Computed values

## gas-phase reaction V(NtBu)(NMe2)3 → V(NtBu)H(NMe2)2 + MeN=CH2
ωB97M-V//PBE0-D3(BJ) results
remark: not checked against measurements
ΔH^‡(298 K), single step: 188.3 kJ/mol
activation Gibbs energy ΔG‡ at 298 K and 1 bar for a single step: 193 kJ/mol
activation Gibbs energy ΔG‡ at 500 K and 1 bar for a single step: 195 kJ/mol
activation Gibbs energy ΔG‡ at 700 K and 1 bar for a single step: 197 kJ/mol

## gas-phase reaction GaMe2Cl + NH3 → GaMeCl(NH2) + CH4
r²SCAN-D4//PBE0-D3(BJ) results
remark: not checked against measurements; the barrier from the reactants' complex may be much higher
one-step activation enthalpy at 298 K relative to the separated reactants: 64.1 kJ/mol

## gas-phase reaction TiF4 + H2O → TiF3(OH) + HF
r²SCAN-D4//PBE0-D3(BJ) results
remark: not checked against measurements; the saddle lies below the separated products; the barrier from the reactants' complex may be much higher
one-step activation enthalpy at 298 K relative to the separated reactants: 23.3 kJ/mol

## gas-phase reaction Hf(NMe2)3(O2CH) → HfH(NMe2)3 + CO2
PBE0-D3(BJ) results
remark: not checked against measurements
ΔH^‡(298 K), single step: 175.7 kJ/mol
single-step entropy of activation, ΔS‡, at 298 K and 1 bar: -1 J/(mol K)

## the gas-phase silylation In(CH3)3 + SiHCl3 → In(SiCl3)(CH3)2 + CH4
ωB97M-V//ωB97X-D3(BJ) results
remark: not checked against measurements
singlet TS enthalpy relative to isolated reactants (T = 298 K): 136.0 kJ/mol

## the gas-phase reaction Ta((CH3)3CN)(N(CH3)2)3 → Ta((CH3)3CN)(CH3NCH2)(N(CH3)2) + HN(CH3)2
CCSD(T)//PBE0-D3(BJ) results
remark: the same calculation in ωB97M-V missed its lab check on main-group barriers; the saddle lies below the separated products
ΔH‡_298 (single step): 159.4 kJ/mol

## gas-phase reaction ZnH(OiPr) → ZnH(OH) + propene
PBE0-D3(BJ) results
remark: not checked against measurements
ΔH^‡(298 K), single step: 248.0 kJ/mol
single-step entropy of activation, ΔS‡, at 298 K and 1 bar: 11 J/(mol K)

## silyl-transfer reaction Zn(C₂H₅)₂ + SiHCl₃ → Zn(SiCl₃)(C₂H₅) + C₂H₆ in the gas phase
r²SCAN-D4//ωB97X-D3(BJ) results
remark: not checked against measurements
singlet TS enthalpy relative to isolated reactants (T = 298 K): 118.6 kJ/mol

## gas-phase reaction Ru(C2H5)Cp(CO)2 + cyclo[NHSiH2NHSiH2] → Ru(cyclo[NSiH2NHSiH2])Cp(CO)2 + C2H6, second reactant: a molecular model of a silazane ring of two Si; surface modeled: silicon nitride
PBE0-D3(BJ)//ωB97X-D3(BJ) results
remark: not checked against measurements; a structure keeps a stray imaginary mode
singlet TS enthalpy relative to isolated reactants (T = 298 K): 202.2 kJ/mol

## gas-phase reaction SbH2(NEtMe) → SbH + HNEtMe
ωB97M-V//PBE0-D3(BJ) results
remark: not checked against measurements; the products need a change of spin
ΔH^‡(298 K), single step: 168.9 kJ/mol
activation Gibbs energy ΔG‡ at 298 K and 1 bar for a single step: 169 kJ/mol
activation Gibbs energy ΔG‡ at 500 K and 1 bar for a single step: 170 kJ/mol
activation Gibbs energy ΔG‡ at 700 K and 1 bar for a single step: 170 kJ/mol

## gas-phase reaction Al(C2H5)2(dmap) → Al(CH3N(CH2)CH2CH(CH3)O)(C2H5) + C2H6, dmap: 1-dimethylamino-2-propoxide
r²SCAN+rVV10//PBE0-D3(BJ) results
remark: the same calculation in ωB97M-V missed its lab check on main-group barriers
ΔH‡_298 (single step): 205.6 kJ/mol

## the gas-phase reaction ZnMe(NHEt) → ZnHMe + HN=CHMe
ωB97M-V//PBE0-D3(BJ) results
remark: not checked against measurements
ΔH^‡(298 K), single step: 167.8 kJ/mol
activation Gibbs energy ΔG‡ at 298 K and 1 bar for a single step: 170 kJ/mol
activation Gibbs energy ΔG‡ at 500 K and 1 bar for a single step: 171 kJ/mol
activation Gibbs energy ΔG‡ at 700 K and 1 bar for a single step: 171 kJ/mol

## gas-phase reaction CoCp(CO)2 + NH3 → Co(NH2)(CO)2 + CpH
ωB97M-V results
remark: not checked against measurements; the products need a change of spin; the barrier from the reactants' complex may be much higher
one-step activation enthalpy at 298 K relative to the separated reactants: 191.1 kJ/mol
Gibbs free energy of activation at 298 K and 1 bar (one step, relative to separated reactants): 234 kJ/mol
Gibbs free energy of activation at 500 K and 1 bar (one step, relative to separated reactants): 266 kJ/mol
Gibbs free energy of activation at 700 K and 1 bar (one step, relative to separated reactants): 297 kJ/mol
entropy of the transition state relative to the separated reactants at 298 K and 1 bar, single step: -145 J/(mol K)

## protonolysis reaction In(CH₃)₃(g) + HI(g) → In(CH₃)₂I(g) + CH₄(g)
PW6B95-D3(BJ)//ωB97X-D3(BJ) results
remark: the same calculation in ωB97M-V missed its lab check on activation energies
singlet TS enthalpy relative to isolated reactants (T = 298 K): 5.7 kJ/mol

## gas-phase reaction Cd(NMe2)2 → CdH(NMe2) + MeN=CH2
CCSD(T)//PBE0-D3(BJ) results
remark: not checked against measurements
ΔH^‡(298 K), single step: 174.8 kJ/mol

## gas-phase reaction Ti(N(CH3)2)2Cl2 → TiH(N(CH3)2)Cl2 + CH3NCH2
ωB97M(2)//PBE0-D3(BJ) results
remark: the same calculation in ωB97M-V missed its lab check on main-group barriers; the saddle lies below the separated products
ΔH‡_298 (single step): 205.7 kJ/mol

## gas-phase protolysis Cu(hfac)(vtms) + HCl → Cu(vtms)Cl + Hhfac, Hhfac: hexafluoroacetylacetone (enol), hfac: hexafluoroacetylacetonate, vtms: vinyltrimethylsilane, SiC5H12
PBE0-D3(BJ)//ωB97X-D3(BJ) results
remark: the same calculation in ωB97M-V missed its lab check on activation energies; the saddle lies below the separated products
singlet TS enthalpy relative to isolated reactants (T = 298 K): -5.9 kJ/mol

## gas-phase reaction BiH2(iBu) → BiH + isobutane
CCSD(T)//PBE0-D3(BJ) results
remark: not checked against measurements; the products need a change of spin
ΔH^‡(298 K), single step: 142.1 kJ/mol

## gas-phase reaction Ni(EtCp)2 → NiH(EtCp) + cyclo[C(CHCH3)CHCHCHCH]
optB88-vdW//ωB97M-V results
remark: the same calculation in ωB97M-V missed its lab check on main-group barriers; the saddle lies below the separated products; a bond opens before this saddle, over an unknown barrier
ΔH‡_298 (single step): 175.0 kJ/mol

## gas-phase reaction PH2(vinyl) → PH3 + C2H2
PBE0-D3(BJ) results
remark: not checked against measurements
ΔH^‡(298 K), single step: 311.1 kJ/mol
single-step entropy of activation, ΔS‡, at 298 K and 1 bar: -4 J/(mol K)

## gas-phase reaction Si(OiPr)4 + HF → SiF(OiPr)3 + iPrOH
ωB97M(2)//PBE0-D3(BJ) results
remark: not checked against measurements; the barrier from the reactants' complex may be much higher
one-step activation enthalpy at 298 K relative to the separated reactants: 54.9 kJ/mol

## protonolysis reaction Ga(C₂H₅)₃(g) + HCl(g) → Ga(C₂H₅)₂Cl(g) + C₂H₆(g)
ωB97M-V//ωB97X-D3(BJ) results
remark: this method missed its lab check on activation energies
singlet TS enthalpy relative to isolated reactants (T = 298 K): 9.6 kJ/mol

## gas-phase reaction SiMe3(NHSiMe3) + H2O → SiMe3(OH) + SiMe3(NH2)
PBE0-D3(BJ) results
remark: not checked against measurements; the barrier from the reactants' complex may be much higher
one-step activation enthalpy at 298 K relative to the separated reactants: 104.1 kJ/mol
entropy of the transition state relative to the separated reactants at 298 K and 1 bar, single step: -165 J/(mol K)

## the gas-phase ligand exchange WF6 + Zn(C2H5)2 → W(C2H5)F5 + Zn(C2H5)F
PW6B95-D3(BJ)//ωB97X-D3(BJ) results
remark: not checked against measurements
singlet TS enthalpy relative to isolated reactants (T = 298 K): 48.1 kJ/mol